- monoclinic HfO$_{2}$, missing oxygen atom next to an interstitial hydrogen atom, 3-fold Hf-coordinated O site, mean distance 2.08 Å, total magnetic moment 1 μB for q = +2 and 0 μB for q = +1, metastable configuration for q = +1: HSE (remark: one charge is never the lowest (negative U); the pair isn't bound at some charges; the host also self-traps holes; such values missed their lab check) FWHM at 0 K of the luminescence from hole capture by a centre of charge +1 0.49 eV